Relaxed structures from a DFT study of BH3 adsorbed on Rh(211) precovered with 5.6 Cl per nm²

They can include metastable forms and reference structures, such as a clean host or a free molecule. Learned potentials proposed many of the starting structures, and made any amorphous part.

A slab (BCl6H3Rh72), relaxed in rev-vdW-DF2 with the first 36 atoms held:
82
Lattice="10.4379 0 0 -2.0876 10.227 0 0 0 22.5" pbc="T T F"
Rh 9.394 0.852 6
Rh 7.307 2.557 6
Rh 5.219 4.261 6
Rh 3.131 5.966 6
Rh 1.044 7.67 6
Rh -1.044 9.375 6
Rh 3.479 0 6.778
Rh 1.392 1.704 6.778
Rh -0.696 3.409 6.778
Rh 7.654 5.114 6.778
Rh 5.567 6.818 6.778
Rh 3.479 8.523 6.778
Rh 5.915 0.852 7.556
Rh 3.827 2.557 7.556
Rh 1.74 4.261 7.556
Rh -0.348 5.966 7.556
Rh 8.002 7.67 7.556
Rh 5.915 9.375 7.556
Rh 0 0 8.334
Rh 8.35 1.704 8.334
Rh 6.263 3.409 8.334
Rh 4.175 5.114 8.334
Rh 2.088 6.818 8.334
Rh 0 8.523 8.334
Rh 2.436 0.852 9.112
Rh 0.348 2.557 9.112
Rh 8.698 4.261 9.112
Rh 6.611 5.966 9.112
Rh 4.523 7.67 9.112
Rh 2.436 9.375 9.112
Rh 6.959 0 9.89
Rh 4.871 1.704 9.89
Rh 2.783 3.409 9.89
Rh 0.696 5.114 9.89
Rh -1.392 6.818 9.89
Rh 6.959 8.523 9.89
Rh 9.386 0.832 10.638
Rh 7.295 2.548 10.631
Rh 5.21 4.258 10.64
Rh 3.121 5.948 10.633
Rh 1.017 7.652 10.652
Rh -1.055 9.354 10.69
Rh 1.391 1.68 11.408
Rh 9.731 3.394 11.389
Rh 7.638 5.106 11.414
Rh 5.542 6.812 11.443
Rh 3.463 8.502 11.395
Rh 1.386 10.209 11.442
Rh 5.911 0.87 12.191
Rh 3.836 2.584 12.195
Rh 1.732 4.241 12.204
Rh -0.35 5.958 12.217
Rh 8.003 7.671 12.181
Rh 5.91 9.377 12.211
Rh 0.029 0.015 13.003
Rh 8.326 1.706 12.957
Rh 6.272 3.408 12.977
Rh 4.153 5.113 12.989
Rh 2.084 6.799 12.959
Rh 0.03 8.549 13.058
Rh 2.478 0.9 13.715
Rh 0.304 2.549 13.723
Rh 8.702 4.228 13.678
Rh 6.565 5.917 13.746
Rh 4.513 7.648 13.704
Rh 2.445 9.365 13.701
Rh 7.007 0.042 14.48
Rh 4.897 1.785 14.489
Rh 2.796 3.453 14.502
Rh 0.65 5.084 14.455
Rh 9.01 6.703 14.574
Rh 6.942 8.534 14.555
Cl 10.101 0.435 15.339
Cl 0.119 8.278 15.437
H 6.318 5.694 15.531
B 7.165 6.698 15.604
Cl 3.605 8.521 15.751
Cl 6.698 1.821 16.042
Cl 3.041 1.524 16.063
Cl 2.15 4.987 16.233
H 8.28 6.296 16.172
H 6.662 7.73 16.201

A slab (BCl6H3Rh72), relaxed in rev-vdW-DF2 with the first 36 atoms held:
82
Lattice="10.4379 0 0 -2.0876 10.227 0 0 0 22.5" pbc="T T F"
Rh 9.394 0.852 6
Rh 7.307 2.557 6
Rh 5.219 4.261 6
Rh 3.131 5.966 6
Rh 1.044 7.67 6
Rh -1.044 9.375 6
Rh 3.479 0 6.778
Rh 1.392 1.704 6.778
Rh -0.696 3.409 6.778
Rh 7.654 5.114 6.778
Rh 5.567 6.818 6.778
Rh 3.479 8.523 6.778
Rh 5.915 0.852 7.556
Rh 3.827 2.557 7.556
Rh 1.74 4.261 7.556
Rh -0.348 5.966 7.556
Rh 8.002 7.67 7.556
Rh 5.915 9.375 7.556
Rh 0 0 8.334
Rh 8.35 1.704 8.334
Rh 6.263 3.409 8.334
Rh 4.175 5.114 8.334
Rh 2.088 6.818 8.334
Rh 0 8.523 8.334
Rh 2.436 0.852 9.112
Rh 0.348 2.557 9.112
Rh 8.698 4.261 9.112
Rh 6.611 5.966 9.112
Rh 4.523 7.67 9.112
Rh 2.436 9.375 9.112
Rh 6.959 0 9.89
Rh 4.871 1.704 9.89
Rh 2.783 3.409 9.89
Rh 0.696 5.114 9.89
Rh -1.392 6.818 9.89
Rh 6.959 8.523 9.89
Rh 7.298 2.544 10.633
Rh 5.205 4.247 10.641
Rh 3.13 5.957 10.644
Rh 1.036 7.655 10.636
Rh 9.393 0.839 10.65
Rh -1.067 9.36 10.661
Rh 1.392 1.684 11.427
Rh 9.721 3.4 11.433
Rh 7.645 5.104 11.397
Rh 5.564 6.791 11.442
Rh 3.46 8.517 11.448
Rh 1.384 10.209 11.394
Rh 5.921 0.853 12.2
Rh 3.828 2.563 12.198
Rh 1.729 4.271 12.2
Rh -0.328 5.955 12.217
Rh 8.005 7.669 12.206
Rh 5.904 9.397 12.189
Rh 0.016 0.016 13.023
Rh 8.346 1.709 12.979
Rh 6.252 3.394 12.969
Rh 4.182 5.098 13.003
Rh 2.084 6.818 12.987
Rh -0.008 8.503 12.974
Rh 2.445 0.858 13.696
Rh 0.337 2.575 13.713
Rh 8.689 4.21 13.712
Rh 6.606 5.954 13.697
Rh 4.482 7.618 13.744
Rh 2.415 9.331 13.709
Rh 2.814 3.415 14.434
Rh 4.865 1.804 14.483
Rh 0.754 5.119 14.546
Rh -1.39 6.876 14.476
Rh 6.961 0.015 14.574
Rh 6.975 8.501 14.559
Cl 10.313 0.211 15.401
H 4.303 7.326 15.492
B 5.145 8.352 15.589
Cl 3.504 0.074 15.735
Cl 7.647 5.158 15.725
Cl 6.662 1.905 15.997
Cl 0.333 6.974 16.046
H 6.264 7.997 16.159
H 4.579 9.309 16.204
Cl 1.716 3.898 16.409

A slab (BCl6H3Rh72), relaxed in rev-vdW-DF2 with the first 36 atoms held:
82
Lattice="10.4379 0 0 -2.0876 10.227 0 0 0 22.5" pbc="T T F"
Rh 9.394 0.852 6
Rh 7.307 2.557 6
Rh 5.219 4.261 6
Rh 3.131 5.966 6
Rh 1.044 7.67 6
Rh -1.044 9.375 6
Rh 3.479 0 6.778
Rh 1.392 1.704 6.778
Rh -0.696 3.409 6.778
Rh 7.654 5.114 6.778
Rh 5.567 6.818 6.778
Rh 3.479 8.523 6.778
Rh 5.915 0.852 7.556
Rh 3.827 2.557 7.556
Rh 1.74 4.261 7.556
Rh -0.348 5.966 7.556
Rh 8.002 7.67 7.556
Rh 5.915 9.375 7.556
Rh 0 0 8.334
Rh 8.35 1.704 8.334
Rh 6.263 3.409 8.334
Rh 4.175 5.114 8.334
Rh 2.088 6.818 8.334
Rh 0 8.523 8.334
Rh 2.436 0.852 9.112
Rh 0.348 2.557 9.112
Rh 8.698 4.261 9.112
Rh 6.611 5.966 9.112
Rh 4.523 7.67 9.112
Rh 2.436 9.375 9.112
Rh 6.959 0 9.89
Rh 4.871 1.704 9.89
Rh 2.783 3.409 9.89
Rh 0.696 5.114 9.89
Rh -1.392 6.818 9.89
Rh 6.959 8.523 9.89
Rh 7.294 2.546 10.637
Rh 5.21 4.258 10.644
Rh 3.12 5.949 10.641
Rh 1.033 7.659 10.633
Rh -1.056 9.371 10.65
Rh 9.384 0.827 10.66
Rh 1.371 1.701 11.427
Rh 9.725 3.398 11.394
Rh 7.652 5.093 11.448
Rh 5.541 6.81 11.442
Rh 3.472 8.511 11.397
Rh 1.387 10.205 11.433
Rh 5.899 0.869 12.217
Rh 3.839 2.548 12.2
Rh 1.746 4.263 12.198
Rh -0.349 5.971 12.199
Rh 8.025 7.664 12.188
Rh 5.912 9.377 12.206
Rh 0.013 0.019 13.022
Rh 8.332 1.692 12.974
Rh 6.263 3.405 12.987
Rh 4.158 5.117 13.003
Rh 2.074 6.804 12.969
Rh 0.005 8.518 12.979
Rh 2.455 0.845 13.712
Rh 0.351 2.567 13.695
Rh 8.659 4.232 13.709
Rh 6.568 5.915 13.743
Rh 4.512 7.662 13.696
Rh 2.387 9.355 13.711
Rh 2.783 3.439 14.434
Rh 7.015 0.013 14.476
Rh 4.865 1.763 14.545
Rh 0.795 5.128 14.483
Rh -1.378 6.824 14.574
Rh 6.934 8.535 14.559
Cl -1.86 10.148 15.401
H 6.316 5.681 15.488
B 7.153 6.711 15.59
Cl -0.63 3.447 15.735
Cl 3.525 8.522 15.724
Cl 6.761 1.718 16.05
Cl 0.532 6.908 15.998
H 8.204 6.343 16.201
H 6.583 7.734 16.163
Cl 3.466 2.448 16.407

A slab (BCl6H3Rh72), relaxed in rev-vdW-DF2 with the first 36 atoms held:
82
Lattice="10.4379 0 0 -2.0876 10.227 0 0 0 22.5" pbc="T T F"
Rh 9.394 0.852 6
Rh 7.307 2.557 6
Rh 5.219 4.261 6
Rh 3.131 5.966 6
Rh 1.044 7.67 6
Rh -1.044 9.375 6
Rh 3.479 0 6.778
Rh 1.392 1.704 6.778
Rh -0.696 3.409 6.778
Rh 7.654 5.114 6.778
Rh 5.567 6.818 6.778
Rh 3.479 8.523 6.778
Rh 5.915 0.852 7.556
Rh 3.827 2.557 7.556
Rh 1.74 4.261 7.556
Rh -0.348 5.966 7.556
Rh 8.002 7.67 7.556
Rh 5.915 9.375 7.556
Rh 0 0 8.334
Rh 8.35 1.704 8.334
Rh 6.263 3.409 8.334
Rh 4.175 5.114 8.334
Rh 2.088 6.818 8.334
Rh 0 8.523 8.334
Rh 2.436 0.852 9.112
Rh 0.348 2.557 9.112
Rh 8.698 4.261 9.112
Rh 6.611 5.966 9.112
Rh 4.523 7.67 9.112
Rh 2.436 9.375 9.112
Rh 6.959 0 9.89
Rh 4.871 1.704 9.89
Rh 2.783 3.409 9.89
Rh 0.696 5.114 9.89
Rh -1.392 6.818 9.89
Rh 6.959 8.523 9.89
Rh 7.312 2.527 10.609
Rh 5.207 4.251 10.62
Rh 3.119 5.958 10.637
Rh 1.033 7.654 10.631
Rh -1.065 9.358 10.647
Rh 9.384 0.827 10.686
Rh 1.382 1.677 11.442
Rh 9.737 3.382 11.409
Rh 7.645 5.098 11.39
Rh 5.541 6.806 11.428
Rh 3.457 8.509 11.448
Rh 1.375 10.209 11.397
Rh 5.919 0.871 12.201
Rh 3.809 2.565 12.19
Rh 1.734 4.298 12.192
Rh -0.352 5.955 12.197
Rh 7.983 7.638 12.233
Rh 5.916 9.379 12.186
Rh 6.263 3.415 12.923
Rh 8.362 1.743 13.02
Rh 4.173 5.143 13.019
Rh 2.076 6.826 12.989
Rh 0 8.499 12.958
Rh 0.019 0.017 13.052
Rh 2.443 0.842 13.705
Rh 0.361 2.597 13.718
Rh 8.693 4.268 13.715
Rh 4.507 7.709 13.735
Rh 2.432 9.371 13.704
Rh 6.611 5.902 13.806
Rh 6.944 0.002 14.495
Rh 4.934 1.851 14.532
Rh 2.77 3.416 14.468
Rh 0.705 5.148 14.51
Rh 9.02 6.819 14.459
Rh 6.911 8.419 14.518
B 5.266 4.152 14.641
H 3.929 4.798 14.795
H 5.997 5.036 15.309
Cl 8.089 1.983 15.401
Cl -1.906 9.907 15.43
H 5.224 3.236 15.608
Cl 3.698 0.136 15.758
Cl 1.039 3.265 16.113
Cl 5.018 8.379 16.086
Cl 0.106 6.716 16.225
